{"formula": "monoclinic MgCdSeTe", "sg": "Cc", "xc": "HSE06 hybrid DFT", "shortest distance between two atoms [Å]": 2.585}
{"formula": "monoclinic Hf2Nb2CN3", "sg": "P2/m", "xc": "r2SCAN meta-GGA", "shortest distance between two atoms [Å]": 2.173}
{"formula": "monoclinic BaPt2GeBi", "sg": "P2_1/m", "xc": "r2SCAN meta-GGA", "shortest distance between two atoms [Å]": 2.482}
{"formula": "monoclinic WIrRh", "sg": "P2_1/m", "xc": "r2SCAN meta-GGA", "shortest distance between two atoms [Å]": 2.667}
{"formula": "monoclinic Pd4Cu3In2", "sg": "C2/m", "xc": "r2SCAN meta-GGA", "shortest distance between two atoms [Å]": 2.491}
{"formula": "monoclinic CuNiO2", "sg": "C2/m", "xc": "r2SCAN meta-GGA", "remark": "doubtful", "shortest distance between two atoms [Å]": 1.965}
{"formula": "InAl4As3Sb2", "sg": "Cm", "xc": "HSE06 hybrid DFT", "shortest distance between two atoms [Å]": 2.456}
{"formula": "monoclinic UCuO4", "sg": "P2_1/c", "xc": "r2SCAN meta-GGA", "shortest distance between two atoms [Å]": 1.909}
{"formula": "monoclinic Sr3In4Ge2", "sg": "C2/m", "xc": "r2SCAN meta-GGA", "shortest distance between two atoms [Å]": 2.798}
{"formula": "TaMo3", "sg": "C2/m", "xc": "r2SCAN meta-GGA", "shortest distance between two atoms [Å]": 2.719}
{"formula": "monoclinic MoRuNi", "sg": "P2_1/m", "xc": "r2SCAN meta-GGA", "shortest distance between two atoms [Å]": 2.533}
{"formula": "monoclinic Tl2HgBr4", "sg": "C2/m", "xc": "HSE06 hybrid DFT", "shortest distance between two atoms [Å]": 2.495}
{"formula": "monoclinic InSb3Se6", "sg": "P2_1/m", "xc": "GGA-PBEsol", "shortest distance between two atoms [Å]": 2.632}
{"formula": "ferberite (FeWO4)", "xc": "r2SCAN meta-GGA", "shortest distance between two atoms [Å]": 1.798}
{"formula": "monoclinic Ca2Ag3In2", "sg": "C2/m", "xc": "r2SCAN meta-GGA", "shortest distance between two atoms [Å]": 2.831}
{"formula": "Ti2VPd8", "sg": "C2/m", "xc": "GGA-PBEsol", "shortest distance between two atoms [Å]": 2.606}